## Au2 S1 Sr6 [Pnnm, #58]
DFT-r2SCAN results
cell volume per atom: 40 Å³/atom

## Au1 Ga1 Mn2 [P4/mmm, #123]
DFT-r2SCAN results
mean Mn Bader volume: 12.1 Å^3
mean Au Bader volume: 21.9 Å^3
mean Ga Bader volume: 15.8 Å^3